First-principles data

DFT (r2SCAN) gives Ba₄Hf₃ZrS₁₂ (P1̄) (remark: doubtful) an orientationally averaged effective hole mass (harmonic average) of 0.411 m0.

DFT (PBEsol) predicts that the tetragonal rutile vanadium dioxide(100) surface (11.3 Å thick) has a magnetic moment per atom of 0.3 Bohr magnetons per atom.

PBE+D3(BJ) gives a free-standing 2D crystal of tin monoxide an ionization potential of 5.4 eV.

PET-OMat-S (machine-learned potential) gives Mn₂SeTe (R3m) (remark: not the ground state) an elastic stiffness constant C44 of 9.67 GPa.

LAK predicts that B incorporated on the Si sublattice (site 2 of 2) in HfZrSi₂O₈ (I4̄m2) (x_B = 25%) has a net spin magnetic moment per cell of 1 μB and a maximum local spin moment of 0.209 μB.

DFT (PBE) predicts that the Fe₂CoO₃(001) surface (I4/mmm) (12.6 Å thick) has a magnetic moment per atom of 1.8 Bohr magnetons per atom.

DFT (PBEsol) gives WMoGeSi₃ (Cm) a ΔEf of -0.4 eV per atom.

PET-OMat-S (machine-learned potential) gives the (11-20) surface of Sc2Al (P63/mmc) (7.3 Å film) a surface energy per unit area of 1.2 J m-2.

PBE+D3(BJ) gives the AgBiAsI(112̄0) surface (R3m) (10.4 Å thick) (remark: doubtful: it includes the strain energy of another functional's geometry) a surface energy per unit area of 0.4 J m-2.

PBE+D3(BJ) gives Te incorporated on the Br sublattice in antimony sulfobromide (Pnma) (substituted fraction x = 1/8) a unit cell dimension a of 8.213 angstrom, a unit cell dimension b of 3.943 angstrom, a unit-cell parameter c of 9.674 angstrom, a mean dopant-site bond length (CN = 2) of 3.001 angstrom and a change in average atomic volume of 0.174 %.

DFT (r2SCAN) predicts that the Mg₅CdO₆(100) surface (C2/m) (9.2 Å thick) has a conduction band minimum below the vacuum level of 3.1 eV.

DFT (PBE) gives a (101)-oriented surface of tetragonal copper(I) tetraiodomercurate(II) (16.7 Å thick) a conduction band minimum below the vacuum level of 4.4 eV.

PW91 gives the HfTaO₄(101) surface (P4/mmm) (11.5 Å thick) a vacuum work function of 3.2 eV.

DFT (PBE) gives Pt₂GeSi (Pmn2₁) a volume per atom of 16 Å^3/atom.

DFT (PBEsol) predicts that the TiPtNiAl₃(010) surface (Amm2) (3.9 Å thick) has a surface energy per unit area of 1.8 J m-2.

DFT (r2SCAN) predicts that P incorporated on the S sublattice in CdMgSSe (Pmm2) (substituted fraction x = 1/8) has a substitution energy of 3.0 eV.